DFT results

Within r²SCAN, C_i near the SiO2/4H-SiC(1-100) interface (0.1 Å into the amorphous SiO2 from interface 1, bonded to 1 C + 1 O + 1 Si at charge +2, bonded to 1 C + 3 Si at charge -2) (remark: one site in one model; includes a wider rearrangement of the stack; the same calculation in HSE06 missed its lab check) is found to have a Fermi level above the 4H-SiC VBM at which charge states +2 and 0 have equal formation energy of 0.46 eV and a Fermi level above the 4H-SiC VBM at which charge states 0 and -1 have equal formation energy of 2.41 eV.